Computed values

Sr2AuGaP (space group P21/m) was studied in r²SCAN+rVV10, where its density of states at the Fermi energy equals 0.34 per eV per atom.